{"formula": "SiIOH* dissociation to OH* + SiI* on Si-terminated WSi2(112) (tetragonal phase)", "xc": "rev-vdW-DF2", "O-Si distance in the transition state (breaking bond) [Å]": 1.77, "magnitude of the transition state's imaginary frequency (rigid slab) [cm-1]": 121, "net Bader charge on the adsorbate in the transition state [e]": -0.29, "zero-point correction to the forward barrier [eV]": -0.02}